We ran r2SCAN+D4 on Cs3ClI2 [P-3m1, no. 164] and found that its electron band mass is 0.37 mₑ.
When Al2GaB2P5 [Cm, no. 8] is calculated with r2SCAN+rVV10, the electron band mass is 0.33 mₑ.
We ran PBEsol on Bi2S2Te [C2/m] and found that its electron band mass is 0.17 mₑ.
When Al2Ti4O11 [P-1, no. 2] is calculated with SCAN+rVV10 (remark: doubtful), the electron band mass is 2.77 mₑ.